First-principles data

Calculations on CHCCC adsorbed on the Mo(110) surface with optB88-vdW//rev-vdW-DF2 (remark: the same calculation in rev-vdW-DF2 missed its lab check) yield a formation energy with CH4(g) and H2(g) as reference states of 3.73 eV.
Calculations on a Zn atom (bonded to 4 O; 2.94 Å from the defect) at an O vacancy holding one H (charge +1; as H on metal; the missing O was bonded to 2 In and 2 Zn; nearest metals Zn at 1.9 Å, In at 2.1 Å, In at 2.3 Å, Zn at 2.9 Å and Zn at 3.5 Å) in amorphous In-Zn-O with In:Zn = 1:2 with r2SCAN (remark: not checked against measurements; a learned potential made the glass; without the cell's charged background, about 0.2 eV higher per unit of positive charge; with the core hole its sign may differ) yield a ΔE_B(Zn 1s, initial state) with respect to the pristine-film Zn average of 0.12 eV and an initial-state contribution to the Zn 1s binding energy shift, referenced to the same atom with no defect present of -0.05 eV.
With r2SCAN+rVV10, we obtain for the removal of one surface atom as H2O(g) on initially bare bixbyite In2O3(111) surface at an adsorbed HBr coverage of 3.4 nm⁻² (surface unit cell of 1.78 nm²) (remark: not checked against measurements; an upper bound) a removal energy of the most easily removed site found, with surface species providing any ligands of 0.83 eV.
Calculations on wurtzite AlN with 8.33% Ca and 8.33% Ti on the cation sublattice (fully relaxed, single Al40Ca4Ti4N48 SQS) with r2SCAN (remark: the same calculation in r2SCAN+rVV10 missed its lab check) yield a high-frequency dielectric constant perpendicular to the c axis of 4.70 and an ε_∞,∥ of 4.97.
Calculations on a gain peak (mostly the rock of CH3 bonded to N; the higher in wavenumber of 2 such) in the infrared difference spectrum (after less before, reacting groups only, field normal to the surface, 20 cm-1 line width) of the step Si-H* + HfCp(NMe2)3 → Si-Hf(C5H5)(NMe2)2* + HNMe2 on Si(100)-(2×1)-H phase with all dimers doubly occupied as H–Si–Si–H (1.2 nm² supercell) with r2SCAN+rVV10 (remark: the product may have lower forms) yield an ω_harm of 1278 1/cm.
Calculations on the COS adsorption complex on OH-covered amorphous HfO2, with 6.7 OH groups/nm² (adsorbed without dissociation, 0.84/nm²) with r2SCAN+rVV10 (remark: not checked against measurements; one small patch, and a learned potential made the glass) yield an E_ad (negative values indicate attraction to the surface) of -0.53 eV.
With r2SCAN+rVV10, we obtain for Ni_3 adsorbed on pristine β-Mo2N(001) (lowest-lying isomer found, unreacted with the support) (remark: this method missed its lab check; rests on an intact structure that is metastable against reacting with the surface; the slab's magnetism may be an artefact) an energy released per atom when isolated adatoms aggregate into the cluster (positive if exothermic) of 0.16 eV, an E_detach (one atom to an isolated adatom) of 0.62 eV, an energy per atom relative to the bulk metal of 0.64 eV and a binding energy per atom relative to free atoms (positive = bound) of 4.21 eV.
With r2SCAN, we obtain for an O atom (of a hydroxyl; neighbours In at 2.08 Å (which has 5 O), In at 2.13 Å (6 O); H at 0.991 Å; 0.99 Å from the defect) at interstitial H (charge -1; as a hydroxyl; nearest metals Ga at 2.4 Å, In at 2.6 Å, In at 2.6 Å, In at 2.6 Å and In at 2.9 Å) in amorphous mixed oxide of indium, gallium and zinc in the atomic proportions 2:2:1 (remark: such values missed their lab check; a learned potential made the glass; it may ionize in a larger cell; metals trap two of the electrons, and in HSE06 such forms are almost never as stable as charge +1) a nuclear quadrupole coupling constant C_Q of ¹⁷O of 5.83 MHz and a η_Q of 0.58.
Calculations on an intermediate in the gas-phase ligand metathesis MoOCl3 + BH3 → MoH(O)Cl2 + BH2Cl (doublet, with both the old and the new bonds) with ωB97X-D3(BJ) yield a d(Mo–Cl) for the bond broken by the reaction of 2.39 angstrom, a Mo-Cl MBO (bond broken on reaction) of 0.65, a d(B–H) for the bond broken by the reaction of 1.31 angstrom, a B-H MBO (bond broken on reaction) of 0.55, a d(Mo–H) for the bond formed by the reaction of 1.85 angstrom and a Mayer bond index of the Mo-H bond that the reaction creates of 0.40.
Calculations on Al at the [1-100](11-23) STGB in hcp Ru (tilt axis [1-100], boundary plane (11-23)) (on a Ru site at a distance of 0.6 Å from the grain boundary plane, 1 solute atom per 0.83 nm² of boundary) with r2SCAN (remark: this method missed its lab check) yield a segregation energy ΔE_seg from a bulk Ru substitutional site (negative if bound) of -0.70 eV.
With PBEsol, we obtain for monoclinic (P21/c) ZrO2 with Ge on 18.8% of the cation sites (stress-free, one quasi-random Zr26Ge6O64 cell) (remark: not checked against measurements; the monoclinic phase is strongly distorted) a mean high-frequency relative permittivity of 5.20.
With LAK on r2SCAN geometries, we obtain for an O atom (bonded to 3 Ga; 2.50 Å from the defect) at an O vacancy holding two H (charge +2; as one H on metal and a hydroxyl; the missing O was bonded to 4 Ga; nearest metals Ga at 1.8 Å, Ga at 2.1 Å, Ga at 2.2 Å, Ga at 2.4 Å and Ga at 3.3 Å) in Ga2O3 (amorphous) (remark: such values missed their lab check; a learned potential made the glass) a nuclear quadrupole coupling constant C_Q of ¹⁷O of -4.56 MHz.
With rev-vdW-DF2//r2SCAN+rVV10, we obtain for the reaction N(surface) + 1/2 O2(g) → O(surface) + 1/2 N2(g) on initially clean TiN(100) with 2.8 nm⁻² N exchanged for O (surface unit cell of 0.71 nm²) (remark: not checked against measurements) a mean energy of reaction for building up this coverage from zero of -2.09 eV.
Calculations on an indium monovacancy in InGaZnO4 (space group P2/m) (cation-ordered structure, In site coordinated by 6 O, average distance 2.19 Å, total magnetic moment 2 μB for q = -1 and 1 μB for q = -2) with r2SCAN (remark: one charge is never the lowest (negative U); this method missed its lab check) yield an E(-/2-) - E_VBM of 0.43 eV and an E_CBM - E(-/2-) of 1.36 eV.
With CCSD(T)//ωB97X-D3(BJ), we obtain for the gas-phase DEA reaction VBr3 + e⁻ → VBr2⁻ + Br (remark: not checked against measurements; some of this molecule's thresholds have a large triples correction) a thermodynamic energy threshold E_thr at 0 K of 1.20 eV.
Calculations on the reaction O-H* + Si(nBu)(OH)3 → O-Si(nBu)(OH)2* + H2O (Si(nBu)(OH)3 = butyltrihydroxysilane) on SiOCH, modeled as methylated amorphous SiO2 with 2.8 Si-CH3 and 1.4 OH per nm² (1.45 nm² slab cell, gas phase at 10 Pa) with transition-state theory on HSE06-D3(BJ)//r2SCAN+rVV10 (remark: r2SCAN+rVV10 missed its lab check on sticking probabilities; one patch of a glass that a learned potential made; the slab may have a lower form; with estimated vibrations) yield an Arrhenius activation energy of the surface reaction starting from the adsorbed state at 250 °C of 1.44 eV, a log10[k(250 °C)/s⁻¹] for the adsorbed precursor state reacting of -1.4, a common logarithm of the rate coefficient for the reverse process (per second) at 250 °C of 2.1 and a decadic logarithm of the reaction probability per incident molecule at 250 °C of -10.4.
Calculations on InAs (space group F-43m) doped with 2.8×10²⁰ cm⁻³ Ge occupying 1.56% of the As sublattice (ordered neutral dopants, r2SCAN+rVV10 lattice parameters of the pristine host, spin-orbit coupling neglected) with TASK on r2SCAN geometries (remark: not checked against measurements) yield a change in VBM energy due to doping, with the host atom cores as reference of 0.082 eV, a Bloch spectral weight of the VB edge of 90 %, a proportion of the VBM wavefunction residing on Ge of 5.7 %, a doping-induced conduction band edge shift (aligned at the host cores) of 0.040 eV, a Bloch spectral weight of the CB edge of 99 % and a proportion of the CBM wavefunction residing on Ge of 0.7 %.
Calculations on the band of the bend of OH bonded to two Al (mixed with the Al-O stretch of OH bonded to two Al; the 5th highest in wavenumber of 5 such; 2 modes per cell) at the reacting site after the step O-H* + MoCl5 → O-MoCl4* + HCl on hydroxylated α-Al2O3(0001), with 15.3 bridging OH per nm² (1.4 nm² cell) with PBEsol (remark: not checked against measurements; the product may have lower forms; less sure, as it couples to atoms that were held) yield an I_IR per cell (E ⊥ surface) of 20 km/mol.
Calculations on an O atom (bonded to 1 Ga and 3 Zn; 2.47 Å from the defect) at an O vacancy holding one H (charge -1; as H on metal; the missing O was bonded to 1 Ga and 3 Zn; nearest metals Zn at 1.4 Å, Zn at 1.4 Å, Zn at 1.6 Å, Zn at 3.4 Å and Zn at 3.4 Å) in amorphous mixed oxide of indium, gallium and zinc in the atomic proportions 1:3:6 with HSE06 on r2SCAN geometries (remark: such values missed their lab check; a learned potential made the glass; metals trap two of the electrons, and in HSE06 such forms are almost never as stable as charge +1; the sign means little, as η is near 1) yield a nuclear quadrupole coupling constant C_Q of ¹⁷O of 4.01 MHz.
Calculations on the dissociation of VO2Br into VO2 and Br in the gas phase with CCSD(T)//ωB97X-D3(BJ) (remark: not checked against measurements; some of this molecule's thresholds have a large triples correction) yield a 0 K bond dissociation energy of 3.89 eV.
Calculations on the reaction RhF3* → RhF2* + F* on Rh(111) with rev-vdW-DF2 (remark: the saddle is mainly another motion than the bond's breaking) yield a d(Rh–F) at the transition state for the bond being cleaved of 1.99 angstrom, an absolute value of the transition-state imaginary frequency, frozen slab of 93 1/cm, a net adsorbate charge at the transition state from Bader analysis of -0.87 e and a change in forward activation energy on including zero-point energy of -0.02 eV.
Calculations on a Zn atom (neighbours O at 1.91, 1.94, 1.97 and 2.05 Å; nearest metal Zn at 3.20 Å; 2.34 Å from the defect) at interstitial H (charge 0; as H on metal; nearest metals Zn at 1.7 Å, Ga at 2.0 Å, Zn at 2.3 Å, Ga at 2.5 Å and Ga at 3.4 Å) in amorphous mixed oxide of indium, gallium and zinc in the atomic proportions 1:1:2 with LAK on r2SCAN geometries (remark: a learned potential made the glass; the structure isn't a minimum in HSE06; the isotropic part lacks core polarization; this form is never the stable one in HSE06) yield an isotropic HFCC of ⁶⁷Zn of -12.3 MHz, a smallest-magnitude principal component of the zinc-67 hyperfine interaction of -11.7 MHz, a principal ⁶⁷Zn HFCC (middle in magnitude) of -12.0 MHz and a principal ⁶⁷Zn hyperfine coupling constant of largest magnitude of -13.2 MHz.
With transition-state theory on optB88-vdW//r2SCAN+rVV10, we obtain for the reaction TaCl5 → TaCl4* + Cl* at a full inhibitor layer of butanethiol (bound by BuSH → C4H9* + S* + ½ H2; 2.7 per nm²), less one molecule per cell, on bare W(110) (1.48 nm² cell, gas at 10 Pa) (remark: not checked against measurements; an unconfirmed saddle; the inhibitors move aside, over an unknown barrier; with estimated vibrations) an Arrhenius activation energy of the surface reaction starting from the adsorbed state at 400 °C of 0.44 eV, a log10[k(400 °C)/s⁻¹] for the adsorbed precursor state reacting of 9.9, a common logarithm of the rate coefficient for the reverse process (per second) at 400 °C of 12.2 and a lg(r_f / s⁻¹) per site, reverse reaction excluded, T = 400 °C of 4.0.
Calculations on Ge on P's site in zinc-blende GaP (space group F-43m) with r2SCAN with HSE06 band edges (remark: this method missed its lab check) yield an acceptor ionization energy (0/-) of 0.26 eV and an E_CBM - E(0/-) of 2.00 eV. Measurements on GaP (F-43m) find a defect level above the valence band of 257 meV (for Ge, acceptor) and a defect level above the valence band of 0.265 eV (for Ge, acceptor).